First-principles data

Crystal; Symmetry; System; Functional; Result
LiBa2Ag16; R3m; neutral Li vacancy; r2SCAN; M_tot(with vacancy) − M_tot(pristine) 0.00 μ_B
TlNi2GeO7As; R-3; -; r2SCAN+U+rVV10; formation energy per atom -1.5 eV per atom
TaMnSr2O6; I4/m; -; HSE06; theoretical smallest valence-to-conduction band separation at the same k-point 2.85 eV
Bi4As8O17; Pc; -; r2SCAN+rVV10; V/N 16 Å3/atom
Hf8Na2C7O2; R-3m; -; r2SCAN+rVV10; formation energy per atom -1.4 eV per atom
MgCo10Zn4Si5; P4/m; -; r2SCAN; V/N 11 Å3/atom
InLi6N3; Pnma; -; r2SCAN; V/N 10 Å3/atom
Hf4ON; P21/c; -; r2SCAN; formation energy per atom -1.6 eV per atom